Calculated properties

Compound  Space group  System  Method  Remark  Result
Ni3W(0001) surface  P63/mmc  6.3 Å film  LDA  -  work function 5.2 eV
silicon dioxide  P-1  Pb incorporated on the Si sublattice (site 2 of 2), 1 in 12  r2SCAN  doubtful: two programs disagree under PBEsol  substitution energy 8.1 eV
WTiN  I41md  P incorporated on the N sublattice, 1 in 10  OFR2  doubtful: it includes the strain energy of another functional's geometry  substitution energy 3.7 eV
Fe2USi2  I4/mmm  -  PET-OMat-S (machine-learned potential)  -  volume 14 Å³/atom
AgRhGeS4  Imma  P substituting for S (next to 1 Ag, 1 Ge and 2 Rh), 1 in 16  r2SCAN  -  lattice constant a 7.196 Å; lattice constant b 7.300 Å; lattice constant c 10.05 Å; mean distance from the doped site to its 4 nearest neighbours 2.361 Å; change in volume per atom 0.213 %
VHf2N2  C2/m  -  r2SCAN  -  formation energy -1.5 eV/atom
PtIrGe2  P21/m  -  r2SCAN+SOC  doubtful: it includes the strain energy of another functional's geometry  formation energy -0.4 eV/atom
Pd3Fe2Mn2  Imm2  -  PBEsol  doubtful  volume 13 Å³/atom